Calculated properties

When the dissociation of adsorbed CH3CH2I into adsorbed CH3CHI and H on I-precovered Ru(0001) (4.9 I atoms per nm²) (1.02 nm² cell) is calculated with harmonic transition-state theory on rev-vdW-DF2 (remark: this method missed its lab check on clean surfaces' barriers), the log₁₀ of the forward rate constant k_f (s⁻¹) at 200 °C is 3.2, the log₁₀ of the forward rate constant k_f (s⁻¹) at 300 °C is 4.8, the log₁₀ of the forward rate constant k_f (s⁻¹) at 400 °C is 5.9 and the log10 k_b (s⁻¹ per site, unit coverages) at 300 °C is 7.5. When the reaction SiF* → F* + Si* on Si-terminated ZrSi2(021) (axes c < a < b) is calculated with harmonic transition-state theory on RPBE//rev-vdW-DF2, the log₁₀ of the forward rate constant k_f (s⁻¹) at 200 °C is -0.6, the log₁₀ of the forward rate constant k_f (s⁻¹) at 300 °C is 1.7, the log₁₀ of the forward rate constant k_f (s⁻¹) at 400 °C is 3.3 and the log10 k_b (s⁻¹ per site, unit coverages) at 300 °C is 3.2. We ran harmonic transition-state theory on RPBE//rev-vdW-DF2 on the reaction ZrBr3* → ZrBr2* + Br* on Al-terminated D023-ZrAl3(110) and found that its log₁₀ of the forward rate constant k_f (s⁻¹) at 200 °C is 10.7, its log₁₀ of the forward rate constant k_f (s⁻¹) at 300 °C is 11.1, its log₁₀ of the forward rate constant k_f (s⁻¹) at 400 °C is 11.3 and its log10 k_b (s⁻¹ per site, unit coverages) at 300 °C is 7.1. When the bond scission of adsorbed CH2NH2 that gives CH2NH* and H* on platinum (111) is calculated with harmonic transition-state theory on rev-vdW-DF2 (remark: this method missed its lab check on barriers), the log₁₀ of the forward rate constant k_f (s⁻¹) at 200 °C is 1.5, the log₁₀ of the forward rate constant k_f (s⁻¹) at 300 °C is 3.5, the log₁₀ of the forward rate constant k_f (s⁻¹) at 400 °C is 4.9 and the log10 k_b (s⁻¹ per site, unit coverages) at 300 °C is 5.6. When the bond scission of adsorbed CH3CHCH2 that gives CH2CHCH2* and H* on iridium (100) is calculated with harmonic transition-state theory on rev-vdW-DF2 (remark: this method missed its lab check on barriers), the log₁₀ of the forward rate constant k_f (s⁻¹) at 200 °C is 10.3, the log₁₀ of the forward rate constant k_f (s⁻¹) at 300 °C is 10.6, the log₁₀ of the forward rate constant k_f (s⁻¹) at 400 °C is 10.9, the log10 k_b (s⁻¹ per site, unit coverages) at 300 °C is 5.3 and the log10 of the reactive sticking coefficient at 300 °C is 0.0. We ran harmonic transition-state theory on r2SCAN+rVV10//rev-vdW-DF2 on transfer of the cyclo-CH2CH2CHCHCH2CHCHCH ligand from the Rh adatom of Rh(cyclo-CH2CH2CHCHCH2CHCHCH)* to the Rh(100) surface (remark: the same calculation in rev-vdW-DF2 missed its lab check on barriers; DFT didn't follow the whole path) and found that its log₁₀ of the forward rate constant k_f (s⁻¹) at 200 °C is 2.0, its log₁₀ of the forward rate constant k_f (s⁻¹) at 300 °C is 3.8, its log₁₀ of the forward rate constant k_f (s⁻¹) at 400 °C is 5.0 and its log10 k_b (s⁻¹ per site, unit coverages) at 300 °C is 1.8. We ran harmonic transition-state theory on optB88-vdW//rev-vdW-DF2 on the reaction N(CH3)2* → CH3NCH2* + H* on Si-terminated NbSi2(10-12) precovered with 5.9 N per nm² (1.53 nm² cell) (remark: the same calculation in rev-vdW-DF2 missed its lab check on clean surfaces' barriers; the surface itself rearranges; the layer has a lower arrangement that the search missed; the barrier may be too low, as DFT didn't follow the whole path) and found that its log₁₀ of the forward rate constant k_f (s⁻¹) at 200 °C is 1.7, its log₁₀ of the forward rate constant k_f (s⁻¹) at 300 °C is 3.8 and its log₁₀ of the forward rate constant k_f (s⁻¹) at 400 °C is 5.3. When the splitting of surface-bound MoO2Br2 into adsorbed MoOBr2 and one oxygen adatom on the silicon-terminated (112) face of tetragonal MoSi2 precovered with 19.4 molybdenum atoms per square nanometer (1.24 nm² cell) is calculated with harmonic transition-state theory on optB88-vdW//rev-vdW-DF2 (remark: the same calculation in rev-vdW-DF2 missed its lab check on clean surfaces' barriers; the surface itself rearranges; an adsorbed state may be short-lived; it may split as it lands; the barrier may be far too high, as the path may not begin at the reactant's lowest pose; may be too fast, as any rise to the separated fragments isn't counted), the log₁₀ of the forward rate constant k_f (s⁻¹) at 200 °C is 2.0, the log₁₀ of the forward rate constant k_f (s⁻¹) at 300 °C is 3.9 and the log₁₀ of the forward rate constant k_f (s⁻¹) at 400 °C is 5.3. We ran harmonic transition-state theory on r2SCAN+rVV10//rev-vdW-DF2 on the reaction Ir(Me-amd)(CO)* → Ir(Me-amd)* + CO* on Si-terminated IrSi(011) (axes b < a < c) precovered with 15.3 Si per nm² (1.57 nm² cell, Me-amd: N,N'-dimethylacetamidinate) (remark: the same calculation in rev-vdW-DF2 missed its lab check on clean surfaces' barriers; the surface itself rearranges; the layer is metastable) and found that its log₁₀ of the forward rate constant k_f (s⁻¹) at 200 °C is 3.1, its log₁₀ of the forward rate constant k_f (s⁻¹) at 300 °C is 5.0 and its log₁₀ of the forward rate constant k_f (s⁻¹) at 400 °C is 6.3. We ran harmonic transition-state theory on optB88-vdW//rev-vdW-DF2 on the surface reaction CFCCHC(CF2)O* → CF2CCHCCF* + O* over θ-CuAl2(101) (Al/Cu termination) (remark: the same calculation in rev-vdW-DF2 missed its lab check on barriers; the surface itself rearranges) and found that its log₁₀ of the forward rate constant k_f (s⁻¹) at 200 °C is 8.1, its log₁₀ of the forward rate constant k_f (s⁻¹) at 300 °C is 9.1 and its log₁₀ of the forward rate constant k_f (s⁻¹) at 400 °C is 9.8. When the dissociation of adsorbed CH3OH into adsorbed CH3O and H on O-precovered Mo(110) (8.0 O atoms per nm²) (1.12 nm² cell) is calculated with harmonic transition-state theory on rev-vdW-DF2 (remark: this method missed its lab check on clean surfaces' barriers), the log₁₀ of the forward rate constant k_f (s⁻¹) at 200 °C is 8.4, the log₁₀ of the forward rate constant k_f (s⁻¹) at 300 °C is 9.2, the log₁₀ of the forward rate constant k_f (s⁻¹) at 400 °C is 9.8 and the log10 k_b (s⁻¹ per site, unit coverages) at 300 °C is -2.3. We ran harmonic transition-state theory on r2SCAN+rVV10//rev-vdW-DF2 on the reaction Ni(iPr-amd)2* → Ni(CH3CH(CH2)NC(CH3)NCH(CH3)CH3)(iPr-amd)* + H* on Al/Ni-terminated NiAl(110) precovered with 21.9 Ni per nm² (1.64 nm² cell, iPr-amd: N,N'-diisopropylacetamidinate) (remark: the same calculation in rev-vdW-DF2 missed its lab check on clean surfaces' barriers; may include the slab's own magnetism; the barrier may be far too high, as the path may not begin at the reactant's lowest pose; the surface itself rearranges; the program warned about an electronic state; may be too fast, as any rise to the separated fragments isn't counted) and found that its log₁₀ of the forward rate constant k_f (s⁻¹) at 200 °C is -1.4, its log₁₀ of the forward rate constant k_f (s⁻¹) at 300 °C is 1.1 and its log₁₀ of the forward rate constant k_f (s⁻¹) at 400 °C is 2.8. When the reaction Si2Cl6* → 2 SiCl3* on Si-terminated C54-TiSi2(111) precovered with 5.1 I per nm² (1.36 nm² cell) is calculated with harmonic transition-state theory on RPBE//rev-vdW-DF2 (remark: the surface itself rearranges; the barrier may be too low, as DFT didn't follow the whole path; may be too fast, as any rise to the separated fragments isn't counted; the reactant is unbound in this method, so this means little), the log₁₀ of the forward rate constant k_f (s⁻¹) at 200 °C is -23.4, the log₁₀ of the forward rate constant k_f (s⁻¹) at 300 °C is -17.0 and the log₁₀ of the forward rate constant k_f (s⁻¹) at 400 °C is -12.5. We ran harmonic transition-state theory on r2SCAN+rVV10//rev-vdW-DF2 on the reaction Al(C2H5)(EtCp)* → Al(C2H5)* + (EtCp)* on Al/Ir-terminated IrAl(110) (remark: the same calculation in rev-vdW-DF2 missed its lab check on barriers; an adsorbate's ring lies on the surface, and has nearly left its metal) and found that its log₁₀ of the forward rate constant k_f (s⁻¹) at 200 °C is 8.6, its log₁₀ of the forward rate constant k_f (s⁻¹) at 300 °C is 9.5 and its log₁₀ of the forward rate constant k_f (s⁻¹) at 400 °C is 10.1. We ran harmonic transition-state theory on RPBE//rev-vdW-DF2 on the reaction Ni(Me-amd)* → Ni* + Me-amd* on Al-terminated Ni2Al3(10-11) (Me-amd: N,N'-dimethylacetamidinate) and found that its log₁₀ of the forward rate constant k_f (s⁻¹) at 200 °C is 7.0, its log₁₀ of the forward rate constant k_f (s⁻¹) at 300 °C is 7.9, its log₁₀ of the forward rate constant k_f (s⁻¹) at 400 °C is 8.6 and its log10 k_b (s⁻¹ per site, unit coverages) at 300 °C is 4.3. When the elementary step *RuCl4 + *Al → *RuCl3 + *AlCl on the Al–Ru-terminated (110) surface of RuAl is calculated with harmonic transition-state theory on r2SCAN+rVV10//rev-vdW-DF2 (remark: the same calculation in rev-vdW-DF2 missed its lab check on barriers; the slab's lower magnetic state isn't used), the log10(k_f/s⁻¹) at 200 °C, per site at unit coverages is 6.9, the log10(k_f/s⁻¹) at 300 °C, per site at unit coverages is 8.1, the log10(k_f/s⁻¹) at 400 °C, per site at unit coverages is 8.9 and the log10 k_b (s⁻¹ per site, unit coverages) at 300 °C is 6.2. We ran harmonic transition-state theory on rev-vdW-DF2 on the reaction AlH(hfac)* → Al(hfac)* + H* on Al/Cu-terminated η2-CuAl(001) (axes b < c < a) (hfac: hexafluoroacetylacetonate) (remark: this method missed its lab check on barriers) and found that its log₁₀ of the forward rate constant k_f (s⁻¹) at 200 °C is 1.6, its log₁₀ of the forward rate constant k_f (s⁻¹) at 300 °C is 3.7, its log₁₀ of the forward rate constant k_f (s⁻¹) at 400 °C is 5.2 and its log10 k_b (s⁻¹ per site, unit coverages) at 300 °C is 8.0. We ran harmonic transition-state theory on optB88-vdW//rev-vdW-DF2 on the reaction SiH3CH3* → SiH2CH3* + H* on Ni/Si-terminated NiSi(111) precovered with 1.7 CH2CHCH2 per nm² (1.16 nm² cell) (remark: the same calculation in rev-vdW-DF2 missed its lab check on clean surfaces' barriers) and found that its log₁₀ of the forward rate constant k_f (s⁻¹) at 200 °C is 10.2, its log₁₀ of the forward rate constant k_f (s⁻¹) at 300 °C is 10.5, its log₁₀ of the forward rate constant k_f (s⁻¹) at 400 °C is 10.6, its log10 k_b (s⁻¹ per site, unit coverages) at 300 °C is 1.5 and its log10 γ (reaction probability per gas-phase collision with the surface, no blocking by the layer, 300 °C) is -0.8. We ran harmonic transition-state theory on RPBE//rev-vdW-DF2 on the reaction Si2H6* → 2 SiH3* on Si-terminated CoSi2(111) precovered with 1.3 iPr-amd per nm² (1.49 nm² cell, iPr-amd: N,N'-diisopropylacetamidinate) (remark: the reactant is unbound in this method, so this means little) and found that its log₁₀ of the forward rate constant k_f (s⁻¹) at 200 °C is -11.8, its log₁₀ of the forward rate constant k_f (s⁻¹) at 300 °C is -7.9 and its log₁₀ of the forward rate constant k_f (s⁻¹) at 400 °C is -5.1. We ran harmonic transition-state theory on rev-vdW-DF2 on TiCl4* → TiCl3* + Cl* over Al-terminated Al3Ti(110) in the presence of 7.1 CH3 per nm² (1.4 nm² cell) (remark: this method missed its lab check on clean surfaces' barriers; the layer has a lower arrangement that the search missed; the surface itself rearranges; the layer rearranges into a higher form than its reference, and a lower one may exist; the search may have missed a lower arrangement of the layer; the layer is metastable; getting through the layer probably has a higher barrier; only an estimate, as no saddle converged; may be too fast, as any rise to the separated fragments isn't counted) and found that its log₁₀ of the forward rate constant k_f (s⁻¹) at 200 °C is 8.3, its log₁₀ of the forward rate constant k_f (s⁻¹) at 300 °C is 8.7, its log₁₀ of the forward rate constant k_f (s⁻¹) at 400 °C is 8.9 and its log10 γ (reaction probability per gas-phase collision with the surface, no blocking by the layer, 300 °C) is -4.5. When SiCl4* → SiCl3* + Cl* over Si-terminated NiSi2(111) in the presence of 5.2 CH2CHCH2 per nm² (1.15 nm² cell) is calculated with harmonic transition-state theory on r2SCAN+rVV10//rev-vdW-DF2 (remark: the same calculation in rev-vdW-DF2 missed its lab check on clean surfaces' barriers; the surface itself rearranges; the layer has a lower arrangement that the search missed; the search may have missed a lower arrangement of the layer; the barrier may be too low, as DFT didn't follow the whole path; may be too fast, as any rise to the separated fragments isn't counted), the log₁₀ of the forward rate constant k_f (s⁻¹) at 200 °C is -13.7, the log₁₀ of the forward rate constant k_f (s⁻¹) at 300 °C is -9.0 and the log₁₀ of the forward rate constant k_f (s⁻¹) at 400 °C is -5.7. When the elementary step C2H5(ad) → CH3(ad) + CH2(ad) on HfSi(210) terminated by Si atoms (axis order b < c < a) is calculated with harmonic transition-state theory on rev-vdW-DF2 (remark: this method missed its lab check on barriers), the log₁₀ of the forward rate constant k_f (s⁻¹) at 200 °C is 0.5, the log₁₀ of the forward rate constant k_f (s⁻¹) at 300 °C is 2.7, the log₁₀ of the forward rate constant k_f (s⁻¹) at 400 °C is 4.3 and the log10 k_b (s⁻¹ per site, unit coverages) at 300 °C is 1.3. We ran harmonic transition-state theory on optB88-vdW//rev-vdW-DF2 on the reaction Si2H6* → 2 SiH3* on Si-terminated tetragonal WSi2(112) precovered with 8.0 Cl per nm² (1.24 nm² cell) (remark: the same calculation in rev-vdW-DF2 missed its lab check on clean surfaces' barriers; the surface itself rearranges; the layer has a lower arrangement that the search missed; may include a further rebuilding of the surface; no saddle, and the path may rise further) and found that its log₁₀ of the forward rate constant k_f (s⁻¹) at 200 °C is -16.5, its log₁₀ of the forward rate constant k_f (s⁻¹) at 300 °C is -11.1 and its log₁₀ of the forward rate constant k_f (s⁻¹) at 400 °C is -7.3.